## F-43m VFeSb(110) on P63mc InN(11-20)
r2SCAN+rVV10 with HSE06 band edges results
hole barrier from VFeSb into InN: 0.699 eV
electron barrier from InN into VFeSb: 1.46 eV

## In$_x$Ga$_{1-x}$As (x = 0.875)/In$_x$Al$_{1-x}$As (x = 0.3125) interface, (001) orientation, at the in-plane lattice constant of InAs$_{0.5625}$P$_{0.4375}$
HSE06 with spin–orbit coupling results
electron barrier from In$_{0.875}$Ga$_{0.125}$As into In$_{0.3125}$Al$_{0.6875}$As: 0.894 eV
hole barrier from In$_{0.875}$Ga$_{0.125}$As into In$_{0.3125}$Al$_{0.6875}$As: 0.213 eV
calculated band gap of In$_{0.875}$Ga$_{0.125}$As: 0.351 eV
calculated band gap of In$_{0.3125}$Al$_{0.6875}$As: 1.46 eV

## Fm-3m CdF2(110) on P21/c LaTaO4(001), fit 2
r2SCAN+rVV10 results
work of separation: 1.67 J m⁻²
shortest nearest-neighbour distance across the interface: 2.07 angstrom
interface dipole: 0.210 eV

## cubic GaSb(100) grown on orthorhombic In$_4$Te$_3$(010)
r2SCAN+rVV10 with HSE06 band edges results
hole barrier from GaSb into In$_4$Te$_3$: -0.0168 eV
electron barrier from In$_4$Te$_3$ into GaSb: 0.131 eV

## perovskite YScO$_3$(100) grown on SiC(110) (F$\bar{4}$3m)
r2SCAN+rVV10 with HSE06 band edges results
hole barrier from YScO$_3$ into SiC: -2.86 eV
electron barrier from SiC into YScO$_3$: 1.22 eV

## cubic LuS(100)/orthorhombic SrSnO$_3$(101) junction, coincidence cell 2
r2SCAN+rVV10 results
shortest nearest-neighbour distance across the interface: 2.01 angstrom
interface dipole: -0.548 eV

## TeO$_2$(101)/Cu(111) interface
r2SCAN+rVV10 results
equilibrium interface separation d$_{eq}$: 2.02 angstrom

## cubic SrS(100) grown on loellingite FeAs$_2$(010), coincidence cell 2
r2SCAN+rVV10 with HSE06 band edges results
hole barrier from SrS into FeAs$_2$: -0.123 eV
electron barrier from FeAs$_2$ into SrS: 1.97 eV

## Y2IrTaO7 (space group Imma)
DFT (r2SCAN) results
magnetic moment: 0.00 Bohr magnetons per atom

## Co$_3$GaC (space group Pm$\bar{3}$m)
DFT-PBEsol results
E$_f$: -0.17 eV per atom

## (111)-oriented TaW$_3$ surface (space group Fm$\bar{3}$m)
DFT (r2SCAN) results
surface energy σ: 3.81 J m⁻²

## RaLaFe2O5 (space group Pbam)
DFT (r2SCAN) results
E$_f$: -2.42 eV per atom

## cubic TiN(100)/cubic CaSe(100) junction
r2SCAN+rVV10 results
remark: this method failed a lab check: work of separation
work of separation: 0.521 J m⁻²

## ZrTaB$_4$ (space group P6/mmm), partner: Zn(0001)
r2SCAN+rVV10 results
interfacial adhesion work W$_{adh}$ with Zn(0001) at the r²SCAN+rVV10 level: 3.16 J m⁻²

## R-3 ZnPdF6(01-12) on Pnma YScO3(110)
r2SCAN+rVV10 with HSE06 band edges results
hole barrier from ZnPdF$_6$ into YScO$_3$: -2.15 eV
electron barrier from YScO$_3$ into ZnPdF$_6$: -4.55 eV

## cubic LaSe(100)/hexagonal WB$_2$(10$\bar{1}$2) junction
r2SCAN+rVV10 results
work of separation: 2.17 J m⁻²
shortest nearest-neighbour distance across the interface: 2.64 angstrom
contact potential difference Φ(LaSe) − Φ(WB$_2$): -2.47 eV